{"formula": "Cu3NbSe4", "sg": "I-42m", "xc": "DFT (r2SCAN)", "formation energy [eV/atom]": -0.45}
{"formula": "tetragonal PdSe(121) slab", "sg": "P4₂/m", "xc": "DFT (r2SCAN)", "ionization potential [eV]": 5.58}